GFN1-xTB (tight binding) predicts that CGe4 [I-4m2] has a wavenumber of the lowest-lying optical phonon at the Brillouin zone centre (negative if imaginary) of 45.11 cm^-1.

PET-OMat-S (machine-learned potential) predicts that AlAs5In6Sb2 [Cm] has a wavenumber of the lowest-lying optical phonon at the Brillouin zone centre (negative if imaginary) of 35.57 cm^-1.

CHGNet 0.3.0 (machine-learned potential) predicts that Th2SbN2 [I4/mmm] (-1% biaxial strain in the (001) plane) has a wavenumber of the lowest-lying optical phonon at the Brillouin zone centre (negative if imaginary) of 56.46 cm^-1.

LDA gives ordered NiGa0.5Al0.5 [Fm-3m] a wavenumber of the lowest-lying optical phonon at the Brillouin zone centre (negative if imaginary) of 162.2 cm^-1.

PBE predicts that MgZnO2 [P3m1] (-1% biaxial strain in the (0001) plane) has a wavenumber of the lowest-lying optical phonon at the Brillouin zone centre (negative if imaginary) of 127.1 cm^-1 and a ⟨ε_∞⟩ of 3.742.

PBE predicts that HgMn2Si [P4/mmm] has a wavenumber of the lowest-lying optical phonon at the Brillouin zone centre (negative if imaginary) of 77.00 cm^-1.

LDA gives a nanosheet of GeSe (germanium selenide) (strained +1.5% along both in-plane axes) a wavenumber of the lowest-lying optical phonon at the Brillouin zone centre (negative if imaginary) of 71.16 cm^-1.

PBE predicts that GaAlAsSb [R3m] (at 2 GPa) has a wavenumber of the lowest-lying optical phonon at the Brillouin zone centre (negative if imaginary) of 52.79 cm^-1.

PET-MAD-S 1.6 (machine-learned potential) predicts that HfO5W [Pmma] (pressurized to 5 GPa) has a wavenumber of the lowest-lying optical phonon at the Brillouin zone centre (negative if imaginary) of -231.7 cm^-1.

r2SCAN predicts that GaN (gallium nitride) (+2% biaxial strain parallel to (0001), zero out-of-plane strain) has a wavenumber of the lowest-lying optical phonon at the Brillouin zone centre (negative if imaginary) of 144.3 cm^-1, a ⟨ε_∞⟩ of 5.609 and a long-wavelength index of refraction (isotropic average) of 2.368. As measured, unstrained GaN (hexagonal, P63mc) has an electronic permittivity of 5.35 (298 K). As measured, unstrained GaN (wurtzite, P63mc) has a refractive index of 2.33 (visible range).

PBEsol gives WS3 (tungsten trisulfide) [Pm-3m] (remark: doubtful) a wavenumber of the lowest-lying optical phonon at the Brillouin zone centre (negative if imaginary) of 61.95 cm^-1.

PBEsol predicts that Si2Sn [I-4m2] (biaxial ε_∥ = -1.6%, (110) plane) has a wavenumber of the lowest-lying optical phonon at the Brillouin zone centre (negative if imaginary) of 59.33 cm^-1.